Computed values

Task: estimate the r2SCAN+rVV10 with HSE06 band edges result for P4/nmm Ta2Se(001) on Fd-3m C(100) (remark: this method failed a lab check: a barrier's change between two metals on one substrate).
Answer: n-type barrier height 3.76 eV and p-type barrier height 1.54 eV

Task: estimate the r2SCAN+rVV10 with HSE06 band edges result for Fddd Ag2SO4 (011) covered by Pm-3m FeCo (110) (remark: this method failed a lab check: a barrier's change between two metals on one substrate).
Answer: n-type barrier height 0.902 eV and p-type barrier height 2.26 eV

Q: What does r2SCAN+rVV10 with HSE06 band edges give for the V (110)–HfO2 (210) (polar orthorhombic hafnia type) interface?
A: The n-type barrier height is 1.67 eV.

Q: What does r2SCAN+rVV10 with HSE06 band edges give for Pnma Mg2SiO4 (100) covered by Fm-3m HfN (100) (remark: this method failed a lab check: a barrier's change between two metals on one substrate)?
A: The n-type barrier height is 1.69 eV and the p-type barrier height is 5.09 eV.

Task: estimate the r2SCAN+rVV10 with HSE06 band edges result for P-421c Pd4S(001) on I-4 ZnGa2S4(100) (remark: this method failed a lab check: a barrier's change between two metals on one substrate).
Answer: n-type barrier height 1.96 eV and p-type barrier height 1.61 eV

Task: estimate the r2SCAN+rVV10 with HSE06 band edges result for P-3m1 CaMg2As2 (0001) covered by Pm-3m SrHg (111) (remark: this method failed a lab check: a barrier's change between two metals on one substrate).
Answer: n-type barrier height 0.939 eV and p-type barrier height 0.903 eV

Q: What does r2SCAN with hybrid band edges give for the GaN–a-Ga0.7Ta0.3O1.8 interface (remark: a learned potential made the glass; this method failed a lab check: barrier for electrons)?
A: The CBO (Ga0.7Ta0.3O1.8 relative to GaN) is 1.28 eV.

Q: What does r2SCAN+rVV10 with HSE06 band edges give for the Au (111)–orthorhombic perovskite-structured LaScO3 (100) interface?
A: The n-type barrier height is 3.10 eV.

Task: estimate the r2SCAN+rVV10 with HSE06 band edges result for Fm-3m MgO (100) covered by Pnma Ni2Si (001) (remark: this method failed a lab check: a barrier's change between two metals on one substrate).
Answer: n-type barrier height 3.33 eV and p-type barrier height 3.36 eV

Task: estimate the r2SCAN+rVV10 with HSE06 band edges result for Fd-3m La2Zr2O7 (110) covered by P6_3/mmc Ti2GaN (0001) (remark: this method failed a lab check: a barrier's change between two metals on one substrate).
Answer: n-type barrier height 1.18 eV and p-type barrier height 4.36 eV

Task: estimate the r2SCAN+rVV10 with HSE06 band edges result for P4_2/mnm TiO2 (100) covered by Cmcm YGe (010) (remark: this method failed a lab check: a barrier's change between two metals on one substrate).
Answer: n-type barrier height 0.469 eV and p-type barrier height 2.91 eV

Task: estimate the r2SCAN with hybrid band edges result for the GaN–a-Zr0.8Ca0.2O1.8 interface (remark: a learned potential made the glass; this method failed a lab check: barrier for electrons).
Answer: CBO (Zr0.8Ca0.2O1.8 relative to GaN) 1.53 eV

Q: What does r2SCAN with HSE06 band edges give for NiSi/InGaP2 (001) (remark: this method failed a lab check: a barrier's change between two contacts on one III–V crystal; this method failed a lab check: a barrier's change between two nitrides or other such compounds on Si or Ge)?
A: The n-type barrier height is 0.727 eV and the p-type barrier height is 1.01 eV.

Q: What does r2SCAN+rVV10 with HSE06 band edges give for R-3 CaSnF6 (01-12) covered by I4_1md NbAs (101) (remark: this method failed a lab check: a barrier's change between two metals on one substrate)?
A: The n-type barrier height is 0.818 eV and the p-type barrier height is 7.15 eV.

Q: What does r2SCAN+rVV10 with HSE06 band edges give for Pm-3m YPt3(100) on I4/mmm Ba3In2O6(001) (remark: this method failed a lab check: a barrier's change between two metals on one substrate)?
A: The n-type barrier height is -0.385 eV and the p-type barrier height is 2.50 eV.

Task: estimate the r2SCAN+rVV10 with HSE06 band edges result for I41md NbP(103) on P21/m ZrSe3(001) (remark: this method failed a lab check: a barrier's change between two metals on one substrate).
Answer: n-type barrier height 0.285 eV and p-type barrier height 0.662 eV

Task: estimate the r2SCAN+rVV10 with HSE06 band edges result for Fm-3m Ag(100) on C2/m Lu2Si2O7(110) (remark: this method failed a lab check: a barrier's change between two metals on one substrate).
Answer: n-type barrier height 2.28 eV and p-type barrier height 4.44 eV

Q: What does r2SCAN+rVV10 with HSE06 band edges give for the Ni (001)–Si-ended X1 oxyorthosilicate-structured La2SiO5 (010) interface?
A: The n-type barrier height is 2.34 eV.

Task: estimate the r2SCAN+rVV10 with HSE06 band edges result for Pnma BaSi2O5 (100) covered by Pm-3m MgAu (110), fit 2 (remark: this method failed a lab check: a barrier's change between two metals on one substrate).
Answer: n-type barrier height 1.73 eV and p-type barrier height 4.95 eV

Task: estimate the r2SCAN+rVV10 with HSE06 band edges result for Pnnm CuSe2(010) on Fm-3m Rb2PbCl6(110) (remark: this method failed a lab check: a barrier's change between two metals on one substrate).
Answer: n-type barrier height 0.254 eV and p-type barrier height 2.02 eV

Task: estimate the r2SCAN with hybrid band edges result for the GaN–a-Ca0.6Zr0.4O1.02N0.25 interface (remark: a learned potential made the glass; this method failed a lab check: barrier for electrons).
Answer: CBO (Ca0.6Zr0.4O1.02N0.25 relative to GaN) 1.50 eV

Q: What does r2SCAN with hybrid band edges give for amorphous Al0.8Ge0.2O1.6 on GaN (remark: a learned potential made the glass; this method failed a lab check: barrier for electrons)?
A: The CBO (Al0.8Ge0.2O1.6 relative to GaN) is 2.36 eV.

Task: estimate the r2SCAN+rVV10 with HSE06 band edges result for ML WSe2 in contact with Re (10-10) (remark: this method failed a lab check: a barrier's change between two contacts, against spectra).
Answer: n-type barrier height 0.753 eV and p-type barrier height 0.996 eV

Task: estimate the r2SCAN+rVV10 with HSE06 band edges result for I-42d AgInS2 (101) covered by Im-3m Ta (110) (remark: this method failed a lab check: a barrier's change between two metals on one substrate).
Answer: n-type barrier height -0.0593 eV and p-type barrier height 1.51 eV

Task: estimate the r2SCAN+rVV10 with HSE06 band edges result for R-3m RbSmS2 (10-14) covered by Fm-3m Au (110) (remark: this method failed a lab check: a barrier's change between two metals on one substrate; 4f levels left out).
Answer: n-type barrier height 1.03 eV and p-type barrier height 2.06 eV

Q: What does r2SCAN+rVV10 with HSE06 band edges give for Pna2_1 CdP2 (100) covered by Fm-3m Ag (111), fit 2 (remark: this method failed a lab check: a barrier's change between two metals on one substrate)?
A: The n-type barrier height is 1.16 eV and the p-type barrier height is 0.955 eV.
Measurements on Ag on CdP2 find a Schottky barrier for electrons of 1.03 eV (single crystal, 2e+16 carriers per cm³, n-type, metal deposited in vacuum, cleaved surface).

Task: estimate the r2SCAN+rVV10 with HSE06 band edges result for C2/m AlNbO4 (110) covered by Pm-3m HoHg (110) (remark: this method failed a lab check: a barrier's change between two metals on one substrate; 4f levels left out).
Answer: n-type barrier height 0.458 eV and p-type barrier height 4.66 eV

Task: estimate the r2SCAN+rVV10 with HSE06 band edges result for R3m MoS2 (0001) covered by Pm-3m HfRu (110) (remark: this method failed a lab check: a barrier's change between two metals on one substrate).
Answer: n-type barrier height 0.650 eV and p-type barrier height 0.761 eV

Task: estimate the r2SCAN+rVV10 with HSE06 band edges result for P-4m2 Ga2AsP (100) [zincblende (110)] covered by P6_3/m Ti3Se4 (10-10) (remark: this method failed a lab check: a barrier's change between two metals on one substrate).
Answer: n-type barrier height 0.967 eV and p-type barrier height 0.793 eV

Q: What does r2SCAN with HSE06 band edges give for Bi/AlP (110) (remark: this method failed a lab check: a barrier's change between two contacts on one III–V crystal; this method failed a lab check: a barrier's change between two nitrides or other such compounds on Si or Ge)?
A: The n-type barrier height is 0.786 eV and the p-type barrier height is 1.47 eV.

Task: estimate the r2SCAN with HSE06 band edges result for TaN/Ga2AsSb (001) (remark: this method failed a lab check: a barrier's change between two contacts on one III–V crystal; this method failed a lab check: a barrier's change between two nitrides or other such compounds on Si or Ge).
Answer: n-type barrier height 0.394 eV and p-type barrier height 0.0173 eV

Q: What does r2SCAN+rVV10 with HSE06 band edges give for the Rh (001)–TiO2 (101) (anatase type) interface?
A: The n-type barrier height is 0.454 eV.
In the lab, Rh on TiO2 (rutile) shows a Schottky barrier for electrons of 0.6 eV (n-type, in air).